DFT results

1. surface reaction Ru(OH)(ads) + H(ads) → Ru(ads) + H2O(ads) on RuAl(110), Al/Ru-terminated: harmonic transition-state theory on optB88-vdW//rev-vdW-DF2 (remark: the same calculation in rev-vdW-DF2 missed its lab check on barriers; the saddle is only one stage's, and another may be higher; DFT didn't follow the whole path) log10 of the site-normalized forward rate constant in s⁻¹ at unit coverages, 200 °C -2.5, log10 of the site-normalized forward rate constant in s⁻¹ at unit coverages, 300 °C 0.1, log10 of the site-normalized forward rate constant in s⁻¹ at unit coverages, 400 °C 1.9, log10 of the reverse rate constant in s⁻¹ at 300 °C, per site at unit coverages 9.3
2. the reaction RhCp(CO)* → Rh(Cp)* + CO* on Rh(100): harmonic transition-state theory on r²SCAN+rVV10//rev-vdW-DF2 (remark: the same calculation in rev-vdW-DF2 missed its lab check on barriers; a ligand is bound by another atom than usual; an adsorbate's ring lies on the surface, and has nearly left its metal) log10 of the rate constant of the forward reaction in s⁻¹ at 200 °C 11.4, log10 of the rate constant of the forward reaction in s⁻¹ at 300 °C 11.7, log10 of the rate constant of the forward reaction in s⁻¹ at 400 °C 11.9
3. SiBr2I(ads) → SiBrI(ads) + Br(ads) on clean Si-terminated ZrSi2(021), axes c < a < b: harmonic transition-state theory on RPBE//rev-vdW-DF2 (remark: the saddle is mainly another motion than the bond's breaking) log10 of the rate constant of the forward reaction in s⁻¹ at 200 °C 9.4, log10 of the rate constant of the forward reaction in s⁻¹ at 300 °C 9.8, log10 of the rate constant of the forward reaction in s⁻¹ at 400 °C 10.2, log10 of the reverse rate constant in s⁻¹ at 300 °C, per site at unit coverages 1.8
4. CF2C(O)CHC(CF3)O* → CF3C(O)CHC(CF)O* + F*, Al/Cu-terminated η2-CuAl(001), axes b < c < a: harmonic transition-state theory on RPBE//rev-vdW-DF2 (remark: no saddle, as the path falls straight to the products) log10 of the rate constant of the forward reaction in s⁻¹ at 200 °C 11.5, log10 of the rate constant of the forward reaction in s⁻¹ at 300 °C 11.7, log10 of the rate constant of the forward reaction in s⁻¹ at 400 °C 11.9, log10 of the reverse rate constant in s⁻¹ at 300 °C, per site at unit coverages -4.0
5. MoCl4* + Si* → MoCl3* + SiCl* on Mo(321) (5.4 Si/nm² precoverage), 1.11 nm² cell: harmonic transition-state theory on r²SCAN+rVV10//rev-vdW-DF2 (remark: the same calculation in rev-vdW-DF2 missed its lab check on clean surfaces' barriers; it may split as it lands; may be too fast, as any rise to the separated fragments isn't counted) log10 of the site-normalized forward rate constant in s⁻¹ at unit coverages, 200 °C 9.1, log10 of the site-normalized forward rate constant in s⁻¹ at unit coverages, 300 °C 9.7, log10 of the site-normalized forward rate constant in s⁻¹ at unit coverages, 400 °C 10.2
6. reaction Ni(EtCp)2* → Ni(cyclo[C(CHCH3)CHCHCHCH])(EtCp)* + H* on Ni/Si-terminated NiSi(111) precovered with 3.9 I per nm², 1.54 nm² cell: harmonic transition-state theory on optB88-vdW//rev-vdW-DF2 (remark: the same calculation in rev-vdW-DF2 missed its lab check on clean surfaces' barriers; the layer rearranges into a higher form than its reference, and a lower one may exist; may be too fast, as any rise to the separated fragments isn't counted) log10 of the rate constant of the forward reaction in s⁻¹ at 200 °C 4.4, log10 of the rate constant of the forward reaction in s⁻¹ at 300 °C 5.9, log10 of the rate constant of the forward reaction in s⁻¹ at 400 °C 7.0
7. Si3H8* → SiH3SiH2SiH2* + H* step on Si-terminated CoSi2(111) at a 1,4-diisopropyl-1,4-diazabutadiene (iPr-dad) precoverage of 0.7 nm⁻², 1.49 nm² cell, iPr-dad: 1,4-diisopropyl-1,4-diazabutadiene: harmonic transition-state theory on rev-vdW-DF2 (remark: this method missed its lab check on clean surfaces' barriers) log10 of the rate constant of the forward reaction in s⁻¹ at 200 °C 7.8, log10 of the rate constant of the forward reaction in s⁻¹ at 300 °C 8.6, log10 of the rate constant of the forward reaction in s⁻¹ at 400 °C 9.2, log10 of the reactive sticking probability at 300 °C, assuming no blocking by the layer -2.3
8. CH4* scission to CH3* + H* on Al-terminated Al3Ti (110) precovered by 8.6 CH3 nm⁻², 1.4 nm² cell: harmonic transition-state theory on r²SCAN+rVV10//rev-vdW-DF2 (remark: the same calculation in rev-vdW-DF2 missed its lab check on clean surfaces' barriers; the surface itself rearranges; the layer rearranges into a lower form than its reference; an adsorbed state may be short-lived; the layer has a lower arrangement that the search missed; counts from the reactant's rearranged layer; the top may be too high, as its layer is in a higher form than the reactant's; the layer is metastable) log10 of the rate constant of the forward reaction in s⁻¹ at 200 °C -18.1, log10 of the rate constant of the forward reaction in s⁻¹ at 300 °C -13.2, log10 of the rate constant of the forward reaction in s⁻¹ at 400 °C -9.8
9. reaction Sc(cyclo[CCHCHCHCH])Cp2* → ScCp2* + cyclo[CCHCHCHCH]* on Sc/Si-terminated ScSi(010) (axes c < a < b): harmonic transition-state theory on optB88-vdW//rev-vdW-DF2 (remark: the same calculation in rev-vdW-DF2 missed its lab check on barriers; an adsorbate's ring lies on the surface, and has nearly left its metal; the saddle has no imaginary mode on a rigid slab; the barrier may be too low, as DFT didn't follow the whole path) log10 of the rate constant of the forward reaction in s⁻¹ at 200 °C 3.2, log10 of the rate constant of the forward reaction in s⁻¹ at 300 °C 4.9, log10 of the rate constant of the forward reaction in s⁻¹ at 400 °C 6.2
10. CH3I(ads) → CH3(ads) + I(ads) on Al-terminated NiAl(100): harmonic transition-state theory on r²SCAN+rVV10//rev-vdW-DF2 (remark: the same calculation in rev-vdW-DF2 missed its lab check on barriers) log10 of the rate constant of the forward reaction in s⁻¹ at 200 °C 9.8, log10 of the rate constant of the forward reaction in s⁻¹ at 300 °C 10.3, log10 of the rate constant of the forward reaction in s⁻¹ at 400 °C 10.6, log10 of the reverse rate constant in s⁻¹ at 300 °C, per site at unit coverages -12.8, log10 of the reactive sticking coefficient at 300 °C 0.0
11. reaction Ir(cod)(Cp)* + O* → Ir(cyclo[CCHCHCHCH])(cod)* + OH* on Ir(100), cod: 1,5-cyclooctadiene: harmonic transition-state theory on r²SCAN+rVV10//rev-vdW-DF2 (remark: the same calculation in rev-vdW-DF2 missed its lab check on barriers; a lower minimum lies just before the saddle) log10 of the site-normalized forward rate constant in s⁻¹ at unit coverages, 200 °C 9.3, log10 of the site-normalized forward rate constant in s⁻¹ at unit coverages, 300 °C 9.9, log10 of the site-normalized forward rate constant in s⁻¹ at unit coverages, 400 °C 10.2
12. surface reaction SiF4_ads → SiF3_ads + F_ads on C54-type TiSi2(131) terminated by both Si and Ti atoms (axis convention a < b < c): harmonic transition-state theory on rev-vdW-DF2 (remark: this method missed its lab check on barriers; DFT didn't follow the whole path) log10 of the rate constant of the forward reaction in s⁻¹ at 200 °C 10.3, log10 of the rate constant of the forward reaction in s⁻¹ at 300 °C 10.6, log10 of the rate constant of the forward reaction in s⁻¹ at 400 °C 10.8, log10 of the reverse rate constant in s⁻¹ at 300 °C, per site at unit coverages -1.8, log10 of the reactive sticking coefficient at 300 °C -0.6
13. reaction Al(CH3CH(CH2)CH3)2(Cp)* → Al(CH3CH(CH2)CH3)(Cp)* + CH3CH(CH2)CH3* on Al-terminated Ni2Al3(10-11): harmonic transition-state theory on rev-vdW-DF2 (remark: this method missed its lab check on barriers; an adsorbate's ring lies on the surface, and has nearly left its metal) log10 of the rate constant of the forward reaction in s⁻¹ at 200 °C 7.6, log10 of the rate constant of the forward reaction in s⁻¹ at 300 °C 8.4, log10 of the rate constant of the forward reaction in s⁻¹ at 400 °C 9.0
14. the reaction Al(C2H5)3* → Al(C2H5)2* + C2H5* on Al/Co-terminated CoAl(110) precovered with 17.6 Co per nm², 0.91 nm² cell: harmonic transition-state theory on r²SCAN+rVV10//rev-vdW-DF2 (remark: the same calculation in rev-vdW-DF2 missed its lab check on clean surfaces' barriers; the energy of spin polarization is rev-vdW-DF2's; an adsorbed state may be short-lived; it may split as it lands; the barrier may be far too high, as the path may not begin at the reactant's lowest pose; the barrier may be far too high, as the top wasn't joined to the reactant; the barrier may be too low, as DFT didn't follow the whole path; no saddle, as the path falls straight to the products; the slab's lower magnetic state isn't used; may be too fast, as any rise to the separated fragments isn't counted) log10 of the rate constant of the forward reaction in s⁻¹ at 200 °C 7.6, log10 of the rate constant of the forward reaction in s⁻¹ at 300 °C 8.2, log10 of the rate constant of the forward reaction in s⁻¹ at 400 °C 8.6
15. the reaction SiH2Br* → SiHBr* + H* on Si-terminated HfSi(210) (axes b < c < a): harmonic transition-state theory on rev-vdW-DF2 (remark: this method missed its lab check on barriers) log10 of the rate constant of the forward reaction in s⁻¹ at 200 °C 9.6, log10 of the rate constant of the forward reaction in s⁻¹ at 300 °C 10.2, log10 of the rate constant of the forward reaction in s⁻¹ at 400 °C 10.6, log10 of the reverse rate constant in s⁻¹ at 300 °C, per site at unit coverages 10.4
16. reaction PtO(Cp)* → PtO* + (Cp)* on Pt(111): harmonic transition-state theory on RPBE//rev-vdW-DF2 (remark: an adsorbate's ring lies on the surface, and has nearly left its metal) log10 of the rate constant of the forward reaction in s⁻¹ at 200 °C 5.8, log10 of the rate constant of the forward reaction in s⁻¹ at 300 °C 7.2, log10 of the rate constant of the forward reaction in s⁻¹ at 400 °C 8.1
17. step H2O* → OH* + H* on DMBD-precovered Ru(10-15) (1.2 DMBD/nm²), 1.69 nm² cell, dmbd: 2,3-dimethylbutadiene: harmonic transition-state theory on RPBE//rev-vdW-DF2 log10 of the rate constant of the forward reaction in s⁻¹ at 200 °C 7.9, log10 of the rate constant of the forward reaction in s⁻¹ at 300 °C 8.7, log10 of the rate constant of the forward reaction in s⁻¹ at 400 °C 9.3, log10 of the reverse rate constant in s⁻¹ at 300 °C, per site at unit coverages 0.2
18. reaction MoCp2* + H* → Mo(Cp)* + CpH* on Mo/N-terminated β-Mo2N(001): harmonic transition-state theory on r²SCAN+rVV10//rev-vdW-DF2 (remark: the same calculation in rev-vdW-DF2 missed its lab check on barriers; an adsorbate's ring lies on the surface, and has nearly left its metal; a lower path, on which other bonds change too, may exist; only an estimate, as no saddle converged) log10 of the site-normalized forward rate constant in s⁻¹ at unit coverages, 200 °C -11.0, log10 of the site-normalized forward rate constant in s⁻¹ at unit coverages, 300 °C -6.6, log10 of the site-normalized forward rate constant in s⁻¹ at unit coverages, 400 °C -3.5
19. elementary step CH4* → CH3* + H* on D0₂₃-type ZrAl3(110) with Al termination: harmonic transition-state theory on r²SCAN+rVV10//rev-vdW-DF2 (remark: the same calculation in rev-vdW-DF2 missed its lab check on barriers) log10 of the rate constant of the forward reaction in s⁻¹ at 200 °C -2.7, log10 of the rate constant of the forward reaction in s⁻¹ at 300 °C -0.4, log10 of the rate constant of the forward reaction in s⁻¹ at 400 °C 1.3, log10 of the reverse rate constant in s⁻¹ at 300 °C, per site at unit coverages 1.8, log10 of the reactive sticking coefficient at 300 °C -11.8
20. reaction Co(acac)2* → Co(CH3C(O)CHC(CH2)O)(acac)* + H* on Co/Si-terminated CoSi(100) precovered with 10.2 H per nm², 1.56 nm² cell, acac: acetylacetonate: harmonic transition-state theory on r²SCAN+rVV10//rev-vdW-DF2 (remark: the same calculation in rev-vdW-DF2 missed its lab check on clean surfaces' barriers; the slab's lower magnetic state isn't used; may be too fast, as any rise to the separated fragments isn't counted; may be bound too weakly, as this method favours another spin) log10 of the rate constant of the forward reaction in s⁻¹ at 200 °C -1.5, log10 of the rate constant of the forward reaction in s⁻¹ at 300 °C 0.8, log10 of the rate constant of the forward reaction in s⁻¹ at 400 °C 2.5, log10 of the reactive sticking probability at 300 °C, assuming no blocking by the layer -7.0
21. reaction SiH3CH3* → SiH2CH3* + H* on Si-terminated tetragonal MoSi2(112) precovered with 3.6 (Cp) per nm², 1.65 nm² cell: harmonic transition-state theory on RPBE//rev-vdW-DF2 (remark: the layer rearranges into a higher form than its reference, and a lower one may exist; the search may have missed a lower arrangement of the layer; the reactant is unbound in this method, so this means little) log10 of the rate constant of the forward reaction in s⁻¹ at 200 °C -5.7, log10 of the rate constant of the forward reaction in s⁻¹ at 300 °C -2.7, log10 of the rate constant of the forward reaction in s⁻¹ at 400 °C -0.7
22. reaction Hf(NH2)CpCl* + H* → Hf(NH2)(Cp)* + HCl* on Hf/N-terminated HfN(100): harmonic transition-state theory on r²SCAN+rVV10//rev-vdW-DF2 (remark: the same calculation in rev-vdW-DF2 missed its lab check on barriers; freeing the products takes more than this barrier; probably too high; only an estimate, as no saddle converged; a reactant or product has no intact minimum) log10 of the site-normalized forward rate constant in s⁻¹ at unit coverages, 200 °C -19.1, log10 of the site-normalized forward rate constant in s⁻¹ at unit coverages, 300 °C -13.3, log10 of the site-normalized forward rate constant in s⁻¹ at unit coverages, 400 °C -9.1
23. the reaction SiF* → F* + Si* on Si-terminated tetragonal WSi2(112) precovered with 16.9 Si per nm², 1.24 nm² cell: harmonic transition-state theory on r²SCAN+rVV10//rev-vdW-DF2 (remark: the same calculation in rev-vdW-DF2 missed its lab check on clean surfaces' barriers; the surface itself rearranges; the layer rearranges into a lower form than its reference; the layer has a lower arrangement that the search missed; counts from the reactant's rearranged layer) log10 of the rate constant of the forward reaction in s⁻¹ at 200 °C -5.3, log10 of the rate constant of the forward reaction in s⁻¹ at 300 °C -2.1, log10 of the rate constant of the forward reaction in s⁻¹ at 400 °C 0.1
24. CH3C(CH)(CH3)NH2(ads) → CH3C(C)(CH3)NH2(ads) + H(ads) on the W(110) surface: harmonic transition-state theory on r²SCAN+rVV10//rev-vdW-DF2 (remark: the same calculation in rev-vdW-DF2 missed its lab check on barriers) log10 of the rate constant of the forward reaction in s⁻¹ at 200 °C 11.4, log10 of the rate constant of the forward reaction in s⁻¹ at 300 °C 11.8, log10 of the rate constant of the forward reaction in s⁻¹ at 400 °C 12.0, log10 of the reverse rate constant in s⁻¹ at 300 °C, per site at unit coverages 3.2